Calculations on the Au<sub>Mo</sub> defect in 2H-MoSe<sub>2</sub> (P6<sub>3</sub>/mmc, #194) with r2SCAN+rVV10 with HSE06 band edges (remark: a further charge may be stable) yield a highest thermodynamically stable charge state of 1 e and a lowest stable defect charge state of -1 e.
With DD-PBE0 on HSE06 geometries, we obtain for Ca on Al's site in alpha-Al2O3 (R-3c) (charge +2, spin 3/2, about C3 symmetry, nucleus: Ca with 6 O at 2.16 to 2.27 Å, part of the defect, 4.12 Å from the atom with the most spin) (remark: the ground state is unsure; the isotropic part lacks core polarization) an a<sub>iso</sub> for calcium-43 of -12.3 MHz and an anisotropic ⁴³Ca hyperfine constant b (A∥ = a + 2b) of 0.88 MHz.
With hybrid DFT (HSE06), we obtain for the As<sub>Ge</sub>-Va<sub>Ge</sub> complex in argutite (GeO<sub>2</sub>) (charge state -2, total spin 1/2, approximate point group C1) a sum of As atomic spin populations of 0.00 electrons, a sum of Ge atomic spin populations of -0.02 electrons and a sum of O atomic spin populations of 1.02 electrons.
Calculations on an O atom (bonded to 1 Ga and 2 Zn; 3.58 Å from the defect) at interstitial H (charge +1; as a hydroxyl; nearest metals Ga at 2.4 Å, Zn at 2.5 Å, Ga at 2.6 Å, Ga at 3.0 Å and Ga at 3.1 Å) in amorphous Ga-Zn oxide (Ga:Zn = 2:1) with HSE06 on r2SCAN geometries (remark: such values missed their lab check; a learned potential made the glass; the sign means little, as η is near 1) yield a C_Q (e²qQ/h) of ¹⁷O of 4.80 MHz.
With rev-vdW-DF2, we obtain for the reaction Ni(tmeda)Cl2* → Ni(CH3N(CH3)CH2CHN(CH3)CH3)Cl2* + H* on Al/Ni-terminated NiAl(110) precovered with 5.5 C2H5 per nm² (1.64 nm² cell, tmeda: tetramethylethylenediamine) (remark: this method missed its lab check on clean surfaces' barriers; the layer has a lower arrangement that the search missed; the layer rearranges into a higher form than its reference, and a lower one may exist; the search may have missed a lower arrangement of the layer; the barrier may be too low, as DFT didn't follow the whole path; only an estimate, as no saddle converged) an energy barrier for the surface reaction from the adsorbed initial state of 2.58 eV, a transition-state energy relative to the gas-phase reactant of 1.60 eV and a ΔE<sub>a</sub>,app (covered − clean), with gas-phase reference states of 1.05 eV.
With rev-vdW-DF2, we obtain for the band of the C-H stretch of CH3 bonded to N (the higher in wavenumber of 2 such; one mode per cell) at the reacting site after the step SiMe3(NMe2) → SiMe3* + NMe2* on Mo(110)-(2×1)-O with O in threefold hollows at half-monolayer coverage (cell area 1.1 nm²) (remark: not checked against measurements; the product may have lower forms) an infrared band strength per cell for out-of-plane polarisation of 16 km/mol.
Calculations on the reaction PH2C(CH3)3(g) → PHC(CH3)3* + H* (dissociative adsorption; PHC(CH3)3 goes to the Ge rest atom and H to the Ge adatom) at an adatom and the nearest rest atom (bare Ge and bare Ge) on clean Ge(111)-2×2 adatom surface (1.66 nm² surface cell) with r2SCAN+rVV10 yield a P–Ge distance for the bond formed in the reaction, in the product of 2.34 Å and a H–Ge distance for the bond formed in the reaction, in the product of 1.55 Å.
Calculations on a surface O atom (bonded to 2 Hf, and to Si of the adsorbate; level with the adsorbate-free surface's top heavy atom) beside reacted SiCl4 (split into Cl3Si (on Hf and O) and Cl (on Hf)) on monoclinic HfO<sub>2</sub>(001) after fluorination, with 7.6 F atoms/nm² in bridge sites (at a coverage of 0.95/nm²) with PBEsol ΔSCF on r2SCAN+rVV10 geometries (remark: its lab check passed, but had no case like this; one of several forms of this termination; the surface is metastable, as it has a lower form; other products may be lower) yield an E<sub>B</sub>(O 1s) (adsorbate-free surface E<sub>vac</sub> = 0, calibrated to one experimental line) of 537.64 eV and a ΔBE(O 1s) vs. the substrate peak of 1.12 eV.
With PBE0-D3(BJ)/SMD//B3LYP-D4, we obtain for the In(OH)<sub>2</sub>(H<sub>2</sub>O)-OIn(OH)<sub>2</sub>(H<sub>2</sub>O) + H2C2O4 In-O bond-cleavage step in water, on a cluster model of In<sub>2</sub>O<sub>3</sub> (with 3 extra explicit water molecules and 1 M etchant, route where the new group first attaches to the metal) (remark: this method missed its lab check; includes the metal's uptake of water; the metal may hold too few waters; forms with a further bridge, which can be much lower, were left out) a ΔG<sub>RC</sub> relative to isolated reactants (T = 25 °C) of -101.5 kJ/mol, a first transition-state free energy referenced to the reactants at infinite separation (indium–oxygen bond formation, 25 °C) of -73.7 kJ/mol and a free energy of the second transition state (formation of the In–O bond) relative to the isolated reactants at 25 °C of -92.0 kJ/mol.
Calculations on HF* → F* + H* on F-precovered Rh(111) (11.9 F atoms/nm²) (surface cell area 1.01 nm²) with rev-vdW-DF2 (remark: this method missed its lab check on clean surfaces' barriers; an adsorbed state may be short-lived; the barrier may be too high, as the path starts above the reactants' lowest state; a lower path, on which other bonds change too, may exist; only an estimate, as no saddle converged) yield an energy barrier for the surface reaction from the adsorbed initial state of 2.57 eV.
With r2SCAN+rVV10, we obtain for a short-circuited Pt(111)/Hf<sub>0.5</sub>Zr<sub>0.5</sub>O<sub>2</sub>(111)/Pt(111) capacitor with the film in the ferroelectric Pca2_1 phase (6 cation planes thick, ordered alloy, fcc Pt strained to fit the film, abrupt single-domain model, polarization counted from cubic fluorite, with 1 O added for each outermost cation at its top interface, polarized away from the top interface, at the interface that the polarization points toward) (remark: not checked against measurements; an electrode reconstructed) an areal density of Zr(film)–Pt(electrode) contacts of 15.5 per nm², a minimum distance between Zr in the film and Pt in the electrode of 2.88 Å and a mean interfacial bond length between film Zr and electrode Pt of 3.34 Å.
With PBEsol ΔSCF on HSE06 geometries, we obtain for a Si atom (bonded to 1 F at 1.60 Å, 1 O at 1.62 Å and 2 Si at 2.33 to 2.34 Å; bonded to the added F; 0.5 Å into the Si from the Si/SiO2 interface at the channel's lower face) at a Si dangling bond (backed by two Si and one O) with added F (charge 0; 0.1 Å into the amorphous SiO2 from the Si/SiO2 interface at the channel's lower face) in a stack of HfO<sub>2</sub>/SiO<sub>2</sub> bilayer on (001) silicon (remark: atoms' shifts narrowly missed their lab check; one small model of the interface; the frozen core made Si's shifts 12% too large in test molecules) a Si 2p BE shift vs. the same atom without the defect of 0.77 eV, an initial-state term of ΔE<sub>B</sub>(Si 2p) relative to the same atom in the defect-free model of 0.63 eV and a core-hole screening contribution to the Si 2p shift with respect to the same atom in the absence of the defect of 0.14 eV.